First-principles data

We ran r2SCAN meta-GGA on Sr₂AsN₂ in C2/m, No. 12 and found that its ratio of bulk to shear moduli (K/G) is 2.07, its longitudinal wave velocity is 3.71 km s⁻¹, its transverse acoustic velocity is 2.01 km s⁻¹, its average elastic wave velocity v_m is 2.25 km s⁻¹, its Θ_D is 234 K and its minimal lattice thermal conductivity (k_min) is 0.53 W/m-K.